First-principles data

HSE06+BSE run on Na2MnH6 [Fm-3m] finished: binding energy of the lowest Q = 0 exciton = 2.435 eV, E_X (lowest bright state) = 1.999 eV
GGA-PBEsol run on Hf2Zr5TiC4N4 [C2/m] finished: average DOS within approximately ±0.4 eV of the Fermi level = 0.299 states/eV per atom, G_VRH = 182.1 GPa, aggregate Young's modulus Y (VRH) = 441.3 GPa, maximum phonon frequency at Γ (simulation cell) = 672.0 cm⁻¹, energy of mixing ΔE_mix (reference states: HfTi3C2N2 and HfZr3C2N2, both in space group R-3m) = 22.59 meV atom⁻¹, Voigt-Reuss-Hill Poisson ratio ν_VRH = 0.211
r²SCAN run on Ga7As2Sb5 [I-4m2], V_Ga⁰ (site 3 of 4), periodic cell with 28 atoms finished: mean outward relaxation of the nearest neighbours around the defect = -0.179 angstrom, displacement d_max of the most displaced host atom = 0.233 angstrom
DFT-LDA run on RuRhAlSi(110) surface [F-43m], film thickness 8.3 Å (remark: doubtful: it includes the strain energy of another functional's geometry) finished: γ_surf = 1.95 J m-2
HSE run on Y6RuI10 [P-1], I_i⁰, periodic cell with 34 atoms (remark: doubtful: the cells may be in different spin or electronic states, so their differences needn't come from the stated change) finished: calculated widest DOS gap near the Fermi level E_F = 1.001 eV, calculated energy gap between occupied and unoccupied states = 0.490 eV
GGA-PBEsol run on Zr2VCN2 [P3m1], Vac_N⁰ (next to 6 Zr), periodic cell with 24 atoms finished: average DOS within approximately ±0.4 eV of the Fermi level = 0.467 states/eV per atom, spin polarisation near the Fermi level = 1.15 %, total spin magnetic moment of the cell = 0.175 Bohr magnetons, largest on-site spin moment = 0.263 Bohr magnetons
r²SCAN run on In4Ga2P5As [Pm], V_In⁰ (site 1 of 4), periodic cell with 24 atoms finished: total spin magnetic moment of the cell = 1.066 Bohr magnetons, largest on-site spin moment = 0.446 Bohr magnetons
MS-B86bl run on InGaTe2 [P-3m1] (remark: doubtful: it includes the strain energy of another functional's geometry) finished: enthalpy of formation = -0.32 eV/atom